Within binary-encounter-Bethe (BEB) theory on G0W0 levels//ωB97X-D3(BJ), gaseous LaCl (name: lanthanum monochloride) (remark: not checked against measurements; a ground state's spin is unsure; spin-contaminated) is found to have a Maxwellian electron-impact ionization rate coefficient at T_e = 2 eV of 4.2e-15 m³/s, a Maxwellian electron-impact ionization rate coefficient at T_e = 3 eV of 1.5e-14 m³/s, a Maxwellian electron-impact ionization rate coefficient at T_e = 5 eV of 4.9e-14 m³/s and a Maxwellian electron-impact ionization rate coefficient at T_e = 10 eV of 1.4e-13 m³/s.

gaseous CClBr (name: bromochloromethylene) was studied in binary-encounter-Bethe (BEB) theory on G0W0 levels//ωB97X-D3(BJ) (remark: not checked against measurements), where its Maxwellian electron-impact ionization rate coefficient at T_e = 2 eV equals 2.5e-16 m³/s, its Maxwellian electron-impact ionization rate coefficient at T_e = 3 eV equals 2.1e-15 m³/s, its Maxwellian electron-impact ionization rate coefficient at T_e = 5 eV equals 1.4e-14 m³/s and its Maxwellian electron-impact ionization rate coefficient at T_e = 10 eV equals 6.9e-14 m³/s.

gaseous ZnH(CF3) (name: hydrido(trifluoromethyl)zinc) was studied in binary-encounter-Bethe (BEB) theory on G0W0 levels//ωB97X-D3(BJ) (remark: not checked against measurements), where its Maxwellian electron-impact ionization rate coefficient at T_e = 2 eV equals 6.2e-17 m³/s, its Maxwellian electron-impact ionization rate coefficient at T_e = 3 eV equals 6.9e-16 m³/s, its Maxwellian electron-impact ionization rate coefficient at T_e = 5 eV equals 5.9e-15 m³/s and its Maxwellian electron-impact ionization rate coefficient at T_e = 10 eV equals 4e-14 m³/s.

gaseous HfF4(OMe2) (name: (dimethyl ether)tetrafluorohafnium) was studied in binary-encounter-Bethe (BEB) theory on G0W0 levels//ωB97X-D3(BJ) (remark: not checked against measurements), where its Maxwellian electron-impact ionization rate coefficient at T_e = 2 eV equals 7.2e-17 m³/s, its Maxwellian electron-impact ionization rate coefficient at T_e = 3 eV equals 1e-15 m³/s, its Maxwellian electron-impact ionization rate coefficient at T_e = 5 eV equals 1e-14 m³/s and its Maxwellian electron-impact ionization rate coefficient at T_e = 10 eV equals 7.5e-14 m³/s.